Computed values

* Ti3TaZn2 in P-3m1: PBEsol bulk elastic modulus 137 GPa
* trigonal CaLaAg2As2 in P-3m1, same cell size and shape as CaLaPd2As2: r2SCAN density of states within about 0.2 eV of the Fermi energy 0.313 states/eV per atom, intraband plasma frequency ωp (isotropic average) 2.715 eV, bare in-plane plasma frequency ωp,ab 3.082 eV, intraband plasma frequency ωp (E ∥ c) 1.766 eV, (ρλ)_avg over directions 29.49 10⁻¹⁶ Ω m², resistivity–mean free path product in the basal plane 23.33 10⁻¹⁶ Ω m²
* tetragonal RbMg4PAs2 in P4/mmm: HSE06 calculated direct band gap 2.052 eV
* tetragonal Ga3BN2P2 in P-4m2: MACE-MPA-0 (machine-learned potential) ΔEf -0.24 eV atom⁻¹
* monoclinic Se2S in C2, (010)-plane biaxial strain: +1%: rVV10 (remark: doubtful: it relaxed to a cell whose proportions differ from the given one's by over 8%; without LO-TO splitting) highest optical phonon frequency at Γ 282 cm-1
* orthorhombic Be2Cd3STe4 in Imm2, P = 2 GPa: PBEsol wavenumber of the lowest-lying optical phonon at the Brillouin zone centre (negative if imaginary) 24.76 cm-1
* TlBiTe2 in R3m: LDA cell volume per atom 32.8 Å^3/atom
* tetragonal YFe2Ga2C in P4/mmm: HISS elastic stiffness c33 247.6 GPa, elastic stiffness c44 123.7 GPa, νH 0.213, longitudinal sound velocity vl (polycrystalline) 6.756 km s⁻¹, S-wave velocity of the polycrystalline material 4.078 km s⁻¹, θD^el 568.3 K
* CuZn2AlS4 in I-4: PET-OMAD-S (machine-learned potential) ΔEf -0.83 eV atom⁻¹
* tetragonal Cs2TeCl4Br2 in I4/mmm: mBEEF average electron effective mass 0.69 mₑ
* BaInP in P3m1: PET-OMAD-S (machine-learned potential) elastic stiffness c44 33.51 GPa, νH 0.258, longitudinal sound velocity vl (polycrystalline) 3.447 km s⁻¹, S-wave velocity of the polycrystalline material 1.969 km s⁻¹, θD^el 209.9 K
* tetragonal Ti3Pt3Ge2Si in I-4m2: PET-OMAD-S (machine-learned potential) GH 62.29 GPa, Young's modulus (Voigt–Reuss–Hill average) 165.6 GPa, elastic stiffness c11 257.1 GPa, elastic stiffness c12 93.74 GPa, elastic stiffness c13 133.0 GPa, elastic stiffness c33 216.9 GPa